compound  space group  theory  result
Ce4N2Te2Se  C2/m, No. 12  r2SCAN+rVV10  mean net atomic charge of Ce from Bader analysis 1.76 e; mean net atomic charge of N from Bader analysis -1.62 e; mean net atomic charge of Te from Bader analysis -1.24 e; mean net atomic charge of Se from Bader analysis -1.30 e
Ba2SrAg3O6  P4/mmm, No. 123  r²SCAN  mean net atomic charge of Ag from Bader analysis 0.78 e; mean net atomic charge of Ba from Bader analysis 1.56 e; mean net atomic charge of Sr from Bader analysis 1.60 e; mean net atomic charge of O from Bader analysis -1.18 e
perovskite MnVO3  Pnma, No. 62  r2SCAN+U  mean net atomic charge of Mn from Bader analysis 1.57 e; mean net atomic charge of V from Bader analysis 2.20 e; mean net atomic charge of O from Bader analysis -1.26 e
La3GaO6  Cmc21  r²SCAN  mean net atomic charge of La from Bader analysis 2.14 e; mean net atomic charge of Ga from Bader analysis 1.84 e; mean net atomic charge of O from Bader analysis -1.38 e